Computed values

Compound	Space group	System	Functional	Remark	Result
diamond-cubic germanium	-	boron substitutional next to a sulfur substitutional, at the measured lattice, charge +1, atom: Ge with 1 S at 2.43 Å and 3 Ge at 2.45 to 2.47 Å, 2.4 Å from the defect	HSE06 ΔSCF on r2SCAN geometries	such values missed their lab check; one k-point can split like atoms by about 0.3 eV	core-level Ge 2p binding-energy shift (relative to the perfect crystal) 0.86 eV
a-Ga$_2$O$_3$	-	Ga atom (bonded to 4 O; 2.50 Å from the defect) at an O vacancy (charge +2; the missing O was bonded to 3 Ga; nearest metals Ga at 1.8 Å, Ga at 2.5 Å, Ga at 2.5 Å, Ga at 2.5 Å and Ga at 3.1 Å)	r2SCAN meta-GGA	such values missed their lab check; a learned potential made the glass; includes a lasting rearrangement of the glass	quadrupole coupling C_Q of ⁷¹Ga -13.4 MHz; field-gradient asymmetry η 0.13
the gas-phase dissociative ionization e⁻ + MoCl4(thf)2 → MoCl4(thf) + THF⁺ + 2 e⁻	-	thf: tetrahydrofuran	r2SCAN-D4//ωB97X-D3(BJ)	not checked against measurements	thermochemical threshold energy at 0 K 9.62 eV
non-crystalline In-Zn oxide of metal composition In:Zn = 1:2	-	Zn atom (bonded to 3 O; to 4 O without the defect; 2.04 Å from the defect) at an O vacancy (charge 0; the missing O was bonded to 5 Zn; nearest metals Zn at 1.7 Å, Zn at 1.8 Å, Zn at 2.0 Å, Zn at 2.1 Å and Zn at 2.5 Å)	r2SCAN meta-GGA	such values missed their lab check; a learned potential made the glass; it may ionize in a larger cell	quadrupole coupling C_Q of ⁶⁷Zn 28.2 MHz; field-gradient asymmetry η 0.58
diamond cubic silicon	Fd$\bar{3}$m	platinum substitutional next to a selenium substitutional, total magnetic moment 1 μB for q = +1 and 2 μB for q = 0	DD-r2SCAN	the spin is unsure; such values missed their lab check	vertical emission energy if radiative (electron capture at charge +1) 0.35 eV; vertical photoionization energy (electron release from charge 0) 0.60 eV; vertical emission energy if radiative (hole capture at charge 0) 0.55 eV; vertical photoionization energy (hole release from charge +1) 0.79 eV
(0001) face of β-Si$_3$N$_4$ bearing 6.0 NH$_2$ and 6.0 NH per 100 Å²	-	reaction N-SiH2(NHtBu)* + N → N-SiH(NHtBu)* + NH (hydrogen abstraction by a radical; following N-H* + SiH2(NHtBu)2 → N-SiH2(NHtBu)* + tBuNH2; the grafted Si is bonded to one NH of the surface), A$_{cell}$ = 1.50 nm²	r2SCAN+rVV10	-	zero-point correction to the activation barrier (from the adsorbed state) -0.12 eV; zero-point correction to the transition-state energy (relative to the separated reactants) -0.11 eV; zero-point correction to the reaction energy (from the separated reactants to the separated products) -0.06 eV
alpha-gallium nitride	-	iron at the gallium position next to germanium at the gallium position, charge +1, spin 5/2, about Cs symmetry, nucleus: Ga with 4 N at 1.94 to 1.95 Å, 3.19 Å from the atom with the most spin, mean of 2 alike	r2SCAN on HSE06 geometries	-	quadrupole coupling eQVzz/h of ⁶⁹Ga -2.70 MHz; net spin on the atom (in its Voronoi cell) 0.011 electrons
H$_2$* → 2 H* on O-precovered Mo(321) (10.8 O/nm²)	-	slab cell with a surface area of 1.11 nm²	RPBE//rev-vdW-DF2	not checked against measurements	reaction energy (each species adsorbed separately) -0.99 eV